We ran DFT-r2SCAN on an O atom (bonded to 2 In and 1 Ga; 2.87 Å from the defect) at an O vacancy holding two H (charge +2; as one H on metal and a hydroxyl; the missing O was bonded to 2 In and 1 Ga; nearest metals Ga at 1.8 Å, In at 2.1 Å, In at 3.0 Å, Ga at 3.7 Å and Ga at 3.7 Å) in InGaZnO4 with an amorphous structure (remark: such values missed their lab check; a learned potential made the glass) and found that its ¹⁷O NMR quadrupolar coupling parameter C_Q is 3.97 MHz and its EFG asymmetry parameter η is 0.22.
When B-doped layered hexagonal Al0.67Sc0.33N (8.33% of cation sites, layers held flat) (stress-free, one quasi-random Al28Sc16B4N48 cell) is calculated with r²SCAN+rVV10, the average Bader charge of Al is 2.51 e, the average Bader charge of Sc is 1.88 e, the average Bader charge of B is 2.24 e and the average Bader charge of N is -2.27 e.